First-principles data

With HSE06 on r²SCAN geometries, we obtain for an O atom (bonded to 3 In and 1 Ga; 3.41 Å from the defect) at an O vacancy holding one H (charge -1; as H on metal; the missing O was bonded to 3 In and 1 Zn; nearest metals Ga at 1.6 Å, In at 1.7 Å, In at 2.4 Å, Zn at 3.0 Å and In at 3.6 Å) in non-crystalline In–Ga–Zn oxide with [In]:[Ga]:[Zn] = 2:1:1 (remark: such values missed their lab check; a learned potential made the glass; metals trap two of the electrons, and in HSE06 such forms are almost never as stable as charge +1) a nuclear quadrupole coupling constant C_Q of ¹⁷O of 1.94 MHz.